Calculated properties

## IrLaCs3O6 [R-3c]
a learned potential, on slabs that it relaxed and DFT didn't results
mean surface energy γ of the equilibrium morphology (slabs relaxed by ML force field, not by DFT): 0.47 J m-2
surface area share of the dominant form in the equilibrium morphology (slabs relaxed by ML potential, not DFT): 68 %
Wulff shape flatness (MLIP-relaxed slabs, no DFT relaxation): 1
Wulff shape elongation (MLIP-relaxed slabs, no DFT relaxation): 2.57
sphericity Ψ of the Wulff construction from slabs optimized with a machine-learned interatomic potential and not with DFT: 0.84

## Cu2Si2O5 [Aea2]
a learned potential, on slabs that it relaxed and DFT didn't results
mean surface energy γ of the equilibrium morphology (slabs relaxed by ML force field, not by DFT): 0.34 J m-2
surface area share of the dominant form in the equilibrium morphology (slabs relaxed by ML potential, not DFT): 81 %
Wulff shape flatness (MLIP-relaxed slabs, no DFT relaxation): 7.83
Wulff shape elongation (MLIP-relaxed slabs, no DFT relaxation): 1.26
sphericity Ψ of the Wulff construction from slabs optimized with a machine-learned interatomic potential and not with DFT: 0.47

## Ni2Y3Si2I [P6_3/mmc]
a learned potential, on slabs that it relaxed and DFT didn't results
mean surface energy γ of the equilibrium morphology (slabs relaxed by ML force field, not by DFT): 0.93 J m-2
surface area share of the dominant form in the equilibrium morphology (slabs relaxed by ML potential, not DFT): 53 %
Wulff shape flatness (MLIP-relaxed slabs, no DFT relaxation): 2.8
Wulff shape elongation (MLIP-relaxed slabs, no DFT relaxation): 1
sphericity Ψ of the Wulff construction from slabs optimized with a machine-learned interatomic potential and not with DFT: 0.79

## TiV4Ge3 [I4/mcm], face: (0 0 1)
a learned potential, on slabs that it relaxed and DFT didn't results
mean surface energy γ of the equilibrium morphology (slabs relaxed by ML force field, not by DFT): 2.21 J m-2
surface area share of the dominant form in the equilibrium morphology (slabs relaxed by ML potential, not DFT): 34 %
Wulff shape flatness (MLIP-relaxed slabs, no DFT relaxation): 1.22
Wulff shape elongation (MLIP-relaxed slabs, no DFT relaxation): 1
sphericity Ψ of the Wulff construction from slabs optimized with a machine-learned interatomic potential and not with DFT: 0.97
proportion of the equilibrium habit covered by {001} faces, based on MLP-relaxed slabs without DFT re-relaxation: 3 %

## WTa5Sb2 [P4/mmm], face: (0 0 1)
a learned potential, on slabs that it relaxed and DFT didn't results
mean surface energy γ of the equilibrium morphology (slabs relaxed by ML force field, not by DFT): 1.58 J m-2
surface area share of the dominant form in the equilibrium morphology (slabs relaxed by ML potential, not DFT): 49 %
Wulff shape flatness (MLIP-relaxed slabs, no DFT relaxation): 1.42
Wulff shape elongation (MLIP-relaxed slabs, no DFT relaxation): 1
sphericity Ψ of the Wulff construction from slabs optimized with a machine-learned interatomic potential and not with DFT: 0.85
proportion of the equilibrium habit covered by {001} faces, based on MLP-relaxed slabs without DFT re-relaxation: 37 %

## KMn8O16 [P4/n]
a learned potential, on slabs that it relaxed and DFT didn't results
mean surface energy γ of the equilibrium morphology (slabs relaxed by ML force field, not by DFT): 0.73 J m-2
surface area share of the dominant form in the equilibrium morphology (slabs relaxed by ML potential, not DFT): 69 %
Wulff shape flatness (MLIP-relaxed slabs, no DFT relaxation): 1
Wulff shape elongation (MLIP-relaxed slabs, no DFT relaxation): 2.25
sphericity Ψ of the Wulff construction from slabs optimized with a machine-learned interatomic potential and not with DFT: 0.83

## Co3NaSe3 [P6_3/m]
a learned potential, on slabs that it relaxed and DFT didn't results
mean surface energy γ of the equilibrium morphology (slabs relaxed by ML force field, not by DFT): 0.41 J m-2
surface area share of the dominant form in the equilibrium morphology (slabs relaxed by ML potential, not DFT): 46 %
Wulff shape flatness (MLIP-relaxed slabs, no DFT relaxation): 1
Wulff shape elongation (MLIP-relaxed slabs, no DFT relaxation): 2.13
sphericity Ψ of the Wulff construction from slabs optimized with a machine-learned interatomic potential and not with DFT: 0.89

## MgBaTe2 [R-3m]
a learned potential, on slabs that it relaxed and DFT didn't results
mean surface energy γ of the equilibrium morphology (slabs relaxed by ML force field, not by DFT): 0.34 J m-2
surface area share of the dominant form in the equilibrium morphology (slabs relaxed by ML potential, not DFT): 98 %
Wulff shape flatness (MLIP-relaxed slabs, no DFT relaxation): 1
Wulff shape elongation (MLIP-relaxed slabs, no DFT relaxation): 1.01
sphericity Ψ of the Wulff construction from slabs optimized with a machine-learned interatomic potential and not with DFT: 0.81

## Cs2ZrTe3O12 [P4332]
a learned potential, on slabs that it relaxed and DFT didn't results
mean surface energy γ of the equilibrium morphology (slabs relaxed by ML force field, not by DFT): 1.26 J m-2
surface area share of the dominant form in the equilibrium morphology (slabs relaxed by ML potential, not DFT): 86 %
Wulff shape flatness (MLIP-relaxed slabs, no DFT relaxation): 1
Wulff shape elongation (MLIP-relaxed slabs, no DFT relaxation): 1
sphericity Ψ of the Wulff construction from slabs optimized with a machine-learned interatomic potential and not with DFT: 0.96

## WRh2O6 [I4/m]
a learned potential, on slabs that it relaxed and DFT didn't results
mean surface energy γ of the equilibrium morphology (slabs relaxed by ML force field, not by DFT): 1.11 J m-2
surface area share of the dominant form in the equilibrium morphology (slabs relaxed by ML potential, not DFT): 37 %
Wulff shape flatness (MLIP-relaxed slabs, no DFT relaxation): 1
Wulff shape elongation (MLIP-relaxed slabs, no DFT relaxation): 1.6
sphericity Ψ of the Wulff construction from slabs optimized with a machine-learned interatomic potential and not with DFT: 0.92

## Na2Ge3P3 [C2/m]
a learned potential, on slabs that it relaxed and DFT didn't results
mean surface energy γ of the equilibrium morphology (slabs relaxed by ML force field, not by DFT): 0.56 J m-2
surface area share of the dominant form in the equilibrium morphology (slabs relaxed by ML potential, not DFT): 32 %
Wulff shape flatness (MLIP-relaxed slabs, no DFT relaxation): 1.58
Wulff shape elongation (MLIP-relaxed slabs, no DFT relaxation): 1.31
sphericity Ψ of the Wulff construction from slabs optimized with a machine-learned interatomic potential and not with DFT: 0.85

## hexagonal ZrO
a learned potential, on slabs that it relaxed and DFT didn't results
mean surface energy γ of the equilibrium morphology (slabs relaxed by ML force field, not by DFT): 1.92 J m-2
surface area share of the dominant form in the equilibrium morphology (slabs relaxed by ML potential, not DFT): 56 %
Wulff shape flatness (MLIP-relaxed slabs, no DFT relaxation): 1.1
Wulff shape elongation (MLIP-relaxed slabs, no DFT relaxation): 1
sphericity Ψ of the Wulff construction from slabs optimized with a machine-learned interatomic potential and not with DFT: 0.93